Simulation summary

DFT-LDA predicts that PbSbO2F (space group P2_1/m, no. 11) (remark: doubtful: it includes the strain energy of another functional's geometry) has a ΔH_f of -1.87 eV/atom.

PET-OMat-S (machine-learned potential) gives YAgSe2 (space group P2_12_12_1, no. 19) a ΔH_f of -1.23 eV/atom.

DFT (r2SCAN) predicts that NaCd2GaO4 (space group I-42m, no. 121) has a ΔH_f of -1.60 eV/atom.

DFT-LDA predicts that WMoRhAg (space group Pmmm) has a ΔH_f of 0.28 eV/atom.

DFT-LDA gives silver phosphate (Ag3PO4) (space group R3c, no. 161) a ΔH_f of -1.19 eV/atom. Measurements on Ag3PO4 (P-43n) find a formation enthalpy of -1005 kJ/mol, or -1.302 eV/atom (298 K).

hybrid DFT (HSE06) predicts that IrRu (space group R-3m, no. 166) (remark: doubtful: it includes the strain energy of another functional's geometry) has a ΔH_f of 0.01 eV/atom.

DFT (PBEsol) gives Sr4Zn (space group I4/m, no. 87) a ΔH_f of -0.04 eV/atom.

optB88-vdW gives Mo2CuRh (space group P4/mmm, no. 123) a ΔH_f of 0.07 eV/atom.

r²SCAN+D3(BJ) gives ordered K0.5Na0.5CuTe0.75Se0.25 (space group Cm, no. 8) a ΔH_f of -0.66 eV/atom.

rVV10 gives NiAgC4N4 (space group Cmcm) a ΔH_f of 0.44 eV/atom.

rMS-RPBEl gives AuAlSe2 (space group C2/c, no. 15) a ΔH_f of -0.47 eV/atom.

PET-OMat-S (machine-learned potential) predicts that B19 TiPt has a ΔH_f of -0.94 eV/atom.

OFR2 predicts that TiCuAl2 (space group P4/mmm) has a ΔH_f of -0.40 eV/atom.

OFR2 predicts that ordered HgSn0.5Ge0.5P2 (space group I-4, no. 82) has a ΔH_f of 0.01 eV/atom.

r²SCAN+D3(BJ) gives NaGaSe2 (space group I-42d, no. 122) a ΔH_f of -1.02 eV/atom.

optB88-vdW gives Sn2GeS2Se4 (space group P3m1, no. 156) a ΔH_f of -0.27 eV/atom.